DFT results

BaGeP2 (I-42d, tetragonal) by LDA → electron effective mass 0.34 m_e